Simulation summary

compound	space group	case	functional	remark	result
wurtzite AlN	P63mc	C on N's site next to Sc on Al's site, charge +3, atom: Al with 4 N at 1.81 to 2.34 Å and 1 C at 2.00 Å, 2.0 Å from the defect	DFT (r2SCAN)	-	Bader charge of Al (ground state) 2.38 e; change in the Bader charge of Al (from the perfect crystal) -0.02 e
(0001)-oriented α-Al2O3 with its surface hydroxylated to 15.3 bridging OH per nm²	-	Al atom (bonded to 4 Cl) of intact adsorbed Al2Cl6, adsorption density 0.73 nm⁻²	r²SCAN on r²SCAN+rVV10 geometries	partly dissociated, with a bond stretched by over 18%	Bader charge of Al (ground state) 2.39 e; Bader charge of Al (with the core hole, counting its charge) 2.54 e; adsorbate's gain of Bader electrons with the core hole (which overstates the charge transfer) 0.09